We ran r²SCAN+rVV10 on In₂Se₅ (#9) and found that its theoretical lowest direct bandgap is 1.52 eV.